Calculated properties

IrAl-on-IrAl(110) atomic layer deposition (thermal, Ir(CH2CHCH2)(CO)3 → AlH3(N(CH3)3), Al/Ir-terminated substrate), doses: 10 Pa for 2 s then 100 Pa for 10 s, with 5 s purges by a mean-field microkinetic model on r²SCAN+rVV10//rev-vdW-DF2 (worse than guessing on published processes) (remark: this model missed its lab check; growth from the precursor alone may be false; the model has no sink for the precursor's carbon, so any that stays limits growth; no growth of IrAl, with solid C favoured; that may be false, as this functional puts deposition too far uphill; not yet steady) → net areal density of Al atoms added per cycle at 100 °C 0.00 atoms/nm², net areal density of Ir atoms added per cycle at 100 °C 0.00 atoms/nm²
Rh(acac)3/purge/AlH(CH3)2/purge sequence for thermal RhAl ALD on the Al/Rh-terminated RhAl(110) substrate, doses: 10 Pa for 2 s then 100 Pa for 10 s, with 5 s purges, acac: acetylacetonate by a mean-field microkinetic model on rev-vdW-DF2 (worse than guessing on published processes) (remark: this model missed its lab check; the model has no sink for the precursor's carbon, so any that stays limits growth; no growth of RhAl, with solid C favoured; that may be false, as this functional puts deposition too far uphill; not yet steady) → net areal density of Al atoms added per cycle at 200 °C 0.16 atoms/nm², net areal density of Rh atoms added per cycle at 200 °C 0.00 atoms/nm²
thermal ALD of RuAl on Al-terminated RuAl(100) using RuO4 and then AlH(CH3)2, doses: 10 Pa for 2 s then 100 Pa for 10 s, with 5 s purges by a mean-field microkinetic model on RPBE//rev-vdW-DF2 (worse than guessing on published processes) (remark: this model missed its lab check; saturation is unsure, as dense layers rebuild the surface; no growth of RuAl, with solid Al2O3 favoured; that may be false, as this functional puts deposition too far uphill) → net areal density of Al atoms added per cycle at 100 °C 0.00 atoms/nm², net areal density of Ru atoms added per cycle at 100 °C 0.00 atoms/nm², net areal density of Al atoms added per cycle at 200 °C 0.00 atoms/nm², net areal density of Ru atoms added per cycle at 200 °C 0.00 atoms/nm²
thermal-mode ALD of NiAl, step 1 NiCl2, step 2 AlH(CH3)2, on the NiAl(110) growth surface with both Al and Ni in the terminating layer, doses: 10 Pa for 2 s then 100 Pa for 10 s, with 5 s purges by a mean-field microkinetic model on r²SCAN+rVV10//rev-vdW-DF2 (worse than guessing on published processes) (remark: this model missed its lab check; growth from the precursor alone may be false; saturation is unsure, as dense layers rebuild the surface; self-limited growth, off the film's composition, with solid C favoured) → net areal density of Al atoms added per cycle at 100 °C 0.082 atoms/nm², net areal density of Ni atoms added per cycle at 100 °C 13 atoms/nm², net areal density of Al atoms added per cycle at 200 °C 0.0075 atoms/nm², net areal density of Ni atoms added per cycle at 200 °C 13 atoms/nm², net areal density of Al atoms added per cycle at 300 °C 0.36 atoms/nm², net areal density of Ni atoms added per cycle at 300 °C 8.7 atoms/nm²
thermal ALD of TiAl on Al-terminated γ-TiAl(110) from TiBr4, then Al(CH3)3, doses: 10 Pa for 2 s then 100 Pa for 10 s, with 5 s purges by a mean-field microkinetic model on rev-vdW-DF2 (worse than guessing on published processes) (remark: this model missed its lab check; saturation is unsure, as dense layers rebuild the surface; no growth of TiAl, with solid TiC favoured; that may be false, as this functional puts deposition too far uphill; not yet steady) → net areal density of Al atoms added per cycle at 100 °C 0.00 atoms/nm², net areal density of Ti atoms added per cycle at 100 °C 0.021 atoms/nm², net areal density of Al atoms added per cycle at 200 °C -0.085 atoms/nm², net areal density of Ti atoms added per cycle at 200 °C -0.052 atoms/nm², net areal density of Al atoms added per cycle at 300 °C 0.032 atoms/nm², net areal density of Ti atoms added per cycle at 300 °C 0.00 atoms/nm²
thermal ALD of Al3Ta on Al-terminated Al3Ta(110) using TaCl5 and then Al(C2H5)3, doses: 10 Pa for 2 s then 100 Pa for 10 s, with 5 s purges by a mean-field microkinetic model on RPBE//rev-vdW-DF2 (worse than guessing on published processes) (remark: this model missed its lab check; saturation is unsure, as dense layers rebuild the surface; no growth of Al3Ta; that may be false, as this functional puts deposition too far uphill) → net areal density of Al atoms added per cycle at 200 °C 0.00 atoms/nm², net areal density of Ta atoms added per cycle at 200 °C 0.00 atoms/nm²
thermal ALD of Al3Ti on Al-terminated Al3Ti(110) using TiI4 and then Al(C2H5)3, doses: 10 Pa for 2 s then 100 Pa for 10 s, with 5 s purges by a mean-field microkinetic model on rev-vdW-DF2 (worse than guessing on published processes) (remark: this model missed its lab check; saturation is unsure, as dense layers rebuild the surface; self-limited growth, off the film's composition, with solid TiC favoured) → net areal density of Al atoms added per cycle at 300 °C 0.38 atoms/nm², net areal density of Ti atoms added per cycle at 300 °C 0.28 atoms/nm²
thermal ALD of CuAl2 on Al-terminated θ-CuAl2(001) from Cu(acac)2, then Al(CH3)3, doses: 10 Pa for 2 s then 100 Pa for 10 s, with 5 s purges, acac: acetylacetonate by a mean-field microkinetic model on rev-vdW-DF2 (worse than guessing on published processes) (remark: this model missed its lab check; the precursor already loosens a ligand as it lands; the model has no sink for the precursor's carbon, so any that stays limits growth; saturation is unsure, as dense layers rebuild the surface; no growth of CuAl2, with solid Al2O3 favoured; that may be false, as this functional puts deposition too far uphill) → net areal density of Al atoms added per cycle at 200 °C 0.00 atoms/nm², net areal density of Cu atoms added per cycle at 200 °C 0.00 atoms/nm²